Simulation summary

crystal  space group  case  theory  remark  result
AgMo  P4/mmm, no. 123  +2.4% biaxial strain in the (001) plane  DFT (LDA)  doubtful  E_strain 20.66 meV per atom
Mo3WSe8  P-6m2, no. 187  +3% shear strain between [0001] and [11-20]  PET-MAD-S 1.6+D3(BJ) (machine-learned potential)  -  E_strain 0.630 meV per atom; shear stress τ 0.346 GPa
Ag2CO3  P21/m, no. 11  +1.2% shear strain between [100] and [010]  PBE+D3  -  E_strain 0.047 meV per atom; shear stress τ 0.092 GPa
CuAu-ordered GaInSb2  P-4m2, no. 115  +2% biaxial strain in the (001) plane  PET-OMAD-S+D3(BJ) (machine-learned potential)  -  E_strain 4.511 meV per atom; average of the two in-plane principal stresses (tension taken as positive) 1.119 GPa
Hg2Cd2SeTe3  R3m, no. 160  +1.5% biaxial strain in the (0001) plane, other dimensions held  Stillinger-Weber (force field)  -  E_strain 4.612 meV per atom; average of the two in-plane principal stresses (tension taken as positive) 1.485 GPa
Ga7InSe4S4  Cm, no. 8  +2% uniaxial strain along [010]  PBE+D3  -  E_strain 2.290 meV per atom; longitudinal stress in uniaxial tension (+) or compression (−) 1.522 GPa
Ta2O5  Pmm2  +1.5% shear strain between [100] and [001]  SevenNet-0 (machine-learned potential)  doubtful  E_strain 0.449 meV per atom; shear stress τ 1.021 GPa
willemite-II Si3N4  I-43d, no. 220  -1.5% uniaxial strain along [001]  DFT-PBE  -  E_strain 1.693 meV per atom; longitudinal stress in uniaxial tension (+) or compression (−) -3.602 GPa